DFT results

Compound	Space group	System	Theory	Result
In2CuAsSe2	#119	+1.5% (001) biaxial strain	PBEsol+SOC	volume 25.7 Å³/atom
SrBa3Cl8	#221	-	r2SCAN	mean electron mass 0.66 m_e
Ag6Sc2MgCa3	#107	-	r2SCAN+D3(BJ)-ATM	energy of formation -0.25 eV/atom
SnNaN	#186	-	r2SCAN+rVV10	energy of formation -0.28 eV/atom
Fe2CaSi2	#139	-	LDA	net moment 0.53 μB/atom
Sc4C2SbP	#187	-	PET-OMat-S (machine-learned potential)	volume 17.0 Å³/atom
PtAg5	#47	-	r2SCAN	energy of formation -0.01 eV/atom
OsNbP	#216	-	RPA@r2SCAN	energy of formation -0.36 eV/atom